Q: What does LAK on r2SCAN geometries give for an H atom (of a hydroxyl; nearest O at 0.981 and 2.13 Å; its O has Zn at 2.06 Å (which has 4 O), In at 2.28 Å (5 O), In at 2.38 Å (5 O)) at interstitial H (charge +1; as a hydroxyl; nearest metals Zn at 2.4 Å, In at 2.7 Å, In at 2.7 Å, Zn at 2.9 Å and Zn at 3.0 Å) in amorphous InGaZnO_x (In/Ga/Zn molar ratio 2/1/3) (remark: such values missed their lab check, which had only other elements; a learned potential made the glass)?
A: The electric quadrupole coupling constant C_Q of the ²H nucleus is 0.251 MHz and the asymmetry parameter η of the electric field gradient tensor is 0.04.

Q: What does rev-vdW-DF2 give for SiH4_ads + F_ads → SiH3_ads + HF_ads on the Si-terminated tetragonal MoSi2(112) surface pre-covered by 9.7 fluorine atoms per square nanometre (slab area 1.24 × 10⁻¹⁴ cm² per cell) (remark: the surface itself rearranges; the layer rearranges into a higher form than its reference, and a lower one may exist; may include a further rebuilding of the surface)?
A: The Si-H bond length in the transition state (breaking bond) is 1.98 Å, the hydrogen-fluorine distance in the activated complex (bond being formed) is 1.16 Å, the magnitude of the imaginary frequency at the transition state in the rigid-slab approximation is 768 cm^-1, the net QTAIM charge on the adsorbate in the transition state is -0.21 e and the ΔE_ZPE‡ for the forward reaction is -0.10 eV.

Task: estimate the DD-PBE0 on r2SCAN geometries result for Mo interstitial in hydrogenated amorphous silicon carbonitride (a-SiCN:H, 21 at.% H) (EF at midgap) (remark: not checked against measurements; the glass is a bond-switching model; no lower charge was tried; the guest binds to a flaw of the glass in some cells).
Answer: ground-state charge state 0.00 e

Task: estimate the DD-r2SCAN result for Sc on Ga's site in zinc-blende GaP (F-43m) (in its lowest form at each charge) (remark: not checked against measurements).
Answer: defect relaxation volume for q = 0 11.8 Å^3, dE_f/dε for biaxial strain in the (001) plane, tension positive, q = 0 -77 meV/% and dE_f/dε (uniaxial stress ∥ [110], tensile ε > 0, q = 0) -38 meV/%